DFT results

## an isolated pair of neutral Li and Zr atoms, lowest electronic state found, spin-unrestricted
scalar-relativistic r2SCAN results
expectation value of S² (2.4 Å apart): 3.84

## clean W(110) surface, AlCl3 adsorbed on a full inhibitor layer of butanethiol (bound by BuSH → C4H9* + S* + ½ H2; 2.7 per nm²), less one molecule per cell,, A = 1.48 nm² per cell
r2SCAN+rVV10 results
remark: not checked against measurements
molecular adsorption energy (negative if bound): -2.54 eV